Computed values

Formula, Space group, Theory, Remark, Formation energy from the elements [eV/atom]
orthorhombic zinc silicon nitride, "Pna2_1, No. 33", DFT (r2SCAN), -, -1.0
Pt5AlGa, P4/mmm, r2SCAN+SOC, -, -0.5
SbAlB2P4, "Pm, No. 6", DFT-PBEsol, -, 0.1
BaCaLi2P2 (barium calcium lithium phosphide), "P-3m1, No. 164", DFT (LDA), doubtful: it includes the strain energy of another functional's geometry, -1.0